Computed values

a Fe₃Co₂B₃(102) slab (I4̄2m, No. 121) was studied in r2SCAN, where its vacuum work function equals 4.79 eV.
Within r2SCAN, an Y₂HfGeN₂(101̄2) slab (P6₃/mmc, No. 194) is found to have a vacuum work function of 3.02 eV.
a Hf₈N(0001) slab (P3̄m1, No. 164) was studied in r2SCAN, where its vacuum work function equals 4.55 eV.
Within r2SCAN, the (310) surface of Y2MgCu2 (P4/mbm) is found to have a vacuum work function of 3.58 eV.
Within r2SCAN, a Sc₂RuPt(211) slab (Fm3̄m, No. 225) is found to have a vacuum work function of 3.49 eV.
Within r2SCAN, the (11-22) surface of YNi3Cu2 (P6/mmm) (no spin) is found to have a vacuum work function of 4.09 eV.
The (11-22) surface of LaSi2 (P6/mmm) was studied in r2SCAN, where its vacuum work function equals 3.55 eV.
The (101) surface of Y4Hf6Ga2N5 (C2/m) was studied in PBEsol, where its vacuum work function equals 3.43 eV.
a Sr₂Pd₂Pt(001) slab (Immm, No. 71) was studied in r2SCAN, where its vacuum work function equals 1.99 eV.
a Mo₄PdInN₂(001) slab (P2/m, No. 10) was studied in r2SCAN, where its vacuum work function equals 4.50 eV.
a Na₄W₁₁Si₁₈(001) slab (P4/nmm, No. 129) was studied in r²SCAN+rVV10, where its vacuum work function equals 3.12 eV.
a CuSn₂As₃(010) slab (Cc, No. 9) was studied in r²SCAN+rVV10, where its vacuum work function equals 4.71 eV.
Within r2SCAN, the (001) surface of W2CoSn (P4/nmm) is found to have a vacuum work function of 4.92 eV.
Within r2SCAN, a HfAuAl(100) slab (F4̄3m, No. 216) is found to have a vacuum work function of 4.25 eV.
The (021) surface of Y2Ni4Ga3 (Cmce) (no spin) was studied in r2SCAN, where its vacuum work function equals 3.37 eV.
a Zr₂Ni₆Rh(111) slab (C2/m, No. 12) was studied in r2SCAN, where its vacuum work function equals 4.45 eV.
The (001) surface of LiRhAl2 (Cmme) was studied in PBEsol, where its vacuum work function equals 2.83 eV.
The (110) surface of ScMg3 (I-43m) was studied in r2SCAN, where its vacuum work function equals 3.37 eV.
a MgHfIr₂(331) slab (Fm3̄m, No. 225) was studied in r2SCAN, where its vacuum work function equals 4.15 eV.
Within r²SCAN+rVV10, a Sr₂In₂Ta₃O₁₀(001) slab (I4/mmm, No. 139) is found to have a vacuum work function of 3.19 eV.
an YFe₄Pt₂(100) slab (P4₂/mnm, No. 136) was studied in r2SCAN, where its vacuum work function equals 3.37 eV.
The (013) surface of Ni4B3 (Pnma) (no spin) was studied in r2SCAN, where its vacuum work function equals 5.15 eV.
a RhIrSb(101) slab (Pnma, No. 62) was studied in r2SCAN, where its vacuum work function equals 4.68 eV.
a Mn₂Al₂Ge(112) slab (P4/nmm, No. 129) was studied in r2SCAN, where its vacuum work function equals 4.52 eV.
Within r2SCAN, the (11-21) surface of MgCu2Be3 (P6/mmm) is found to have a vacuum work function of 4.57 eV.
Within r2SCAN, a B2 MgAg(110) slab is found to have a vacuum work function of 4.09 eV.
a Mn₂Cu₂Sn₃(100) slab (Pnma, No. 62) was studied in r2SCAN, where its vacuum work function equals 4.53 eV.
Within r2SCAN, a Sc₂Pt(001) slab (Pnma, No. 62) is found to have a vacuum work function of 3.07 eV.
a Tl₂Sc₆Sb₃Te₆(0001) slab (P3̄1m, No. 162) was studied in r2SCAN, where its vacuum work function equals 3.93 eV.
a C14 CeOs₂(101̄0) slab (P6₃/mmc, No. 194) was studied in r2SCAN, where its vacuum work function equals 3.01 eV.
The (112) surface of Th4TiN5 (Immm) was studied in r2SCAN, where its vacuum work function equals 2.44 eV.
Within r2SCAN, a Ti₂FeAl₃(022̄1) slab (R3̄m, No. 166) is found to have a vacuum work function of 4.21 eV.